Calculated properties

manganese iron boride (MnFeB2) (Pmn21) by r2SCAN => d ln M/d ln V 1.65, modulus of hydrostatic compression 222 GPa
hafnium zirconium iron silicide (Hf2ZrFe4Si4) (Immm) by r2SCAN => d ln M/d ln V 1.59, modulus of hydrostatic compression 153 GPa
NiPt3Ga intermetallic (Cmcm) by r2SCAN => d ln M/d ln V 1.30, modulus of hydrostatic compression 227 GPa
MnAu5Bi intermetallic (P4/mmm) by r2SCAN => d ln M/d ln V 0.22, modulus of hydrostatic compression 106 GPa
MgMnAs (P4/nmm) by r2SCAN => d ln M/d ln V 0.71, modulus of hydrostatic compression 65.4 GPa
FePd3Pt4 intermetallic (I4/mmm) by r2SCAN => d ln M/d ln V 0.47, modulus of hydrostatic compression 224 GPa
FeRu5Al4 intermetallic (P4/mmm) by r2SCAN => d ln M/d ln V 0.97, modulus of hydrostatic compression 224 GPa
CePd2Ga3 (P6/mmm) by r2SCAN => d ln M/d ln V 1.10, modulus of hydrostatic compression 111 GPa
scandium chromium iridium oxide (Sc2CrIrO8) (Cmmm) by r2SCAN => d ln M/d ln V 0.52, modulus of hydrostatic compression 201 GPa
Ti2Mn (I4/mmm) by r2SCAN => d ln M/d ln V 5.10, modulus of hydrostatic compression 130 GPa
Ta2Mn3Al intermetallic (P63/mmc) by r2SCAN => d ln M/d ln V 2.41, modulus of hydrostatic compression 138 GPa
Ni7Ga intermetallic (Fm-3m) by r2SCAN => d ln M/d ln V 0.99, modulus of hydrostatic compression 200 GPa
Co4ZnAl5 intermetallic (P4/mmm) by r2SCAN => d ln M/d ln V 2.21, modulus of hydrostatic compression 152 GPa
iron cobalt silicide (Fe3CoSi4) (R3) by r2SCAN => d ln M/d ln V 1.76, modulus of hydrostatic compression 222 GPa
CrFe3Mn2O24P6 (P1) by r²SCAN+U => d ln M/d ln V 0.17, modulus of hydrostatic compression 132 GPa
MnNiZn6 (P4/mmm) by r2SCAN => d ln M/d ln V 0.74, modulus of hydrostatic compression 112 GPa
ScZr3Sn2 intermetallic (P-4m2) by r2SCAN => d ln M/d ln V 1.31, modulus of hydrostatic compression 97.2 GPa
Ru2PdPt3 intermetallic (P4/mmm) by r2SCAN => d ln M/d ln V 11.5, modulus of hydrostatic compression 252 GPa
Sr2FeZrO6 (Fm-3m) by r²SCAN+U => d ln M/d ln V 0.39, modulus of hydrostatic compression 161 GPa
EuRh3C (Pm-3m) by r2SCAN => d ln M/d ln V 0.07, modulus of hydrostatic compression 192 GPa
Mn2Pt9Al intermetallic (P4/mmm) by r2SCAN => d ln M/d ln V 0.48, modulus of hydrostatic compression 233 GPa
HfNiRhPt (Pmmm) by r2SCAN => d ln M/d ln V 1.70, modulus of hydrostatic compression 226 GPa
Ba8CuGa2 intermetallic (C2/m) by r2SCAN => d ln M/d ln V 1.39, modulus of hydrostatic compression 13.1 GPa
MgPt2O6 (P-31m) by r2SCAN => d ln M/d ln V 0.03, modulus of hydrostatic compression 130 GPa
La2Sc2Sn2O (I4/mmm) by r2SCAN => d ln M/d ln V 0.25, modulus of hydrostatic compression 74.9 GPa
SrMn2Al9 intermetallic (P6/mmm) by r2SCAN => d ln M/d ln V 1.62, modulus of hydrostatic compression 72.2 GPa
FePdAgAu intermetallic (P4mm) by r2SCAN => d ln M/d ln V 0.24, modulus of hydrostatic compression 144 GPa
iron aluminum silicide (Fe3Al9Si) (P63/mmc) by r2SCAN => d ln M/d ln V 3.92, modulus of hydrostatic compression 121 GPa
V2PdPt intermetallic (Cmmm) by r2SCAN => d ln M/d ln V 4.25, modulus of hydrostatic compression 189 GPa
niobium iron palladium antimonide (Nb8Fe2PdSb4) (I-42m) by r2SCAN => d ln M/d ln V 1.24, modulus of hydrostatic compression 150 GPa
zirconium chromium phosphide (ZrCrP) (Pnma) by r2SCAN => d ln M/d ln V 1.47, modulus of hydrostatic compression 147 GPa
Tb6Mn23 (Fm-3m) by r2SCAN (remark: 4f moments left out) => d ln M/d ln V 0.60, modulus of hydrostatic compression 66.8 GPa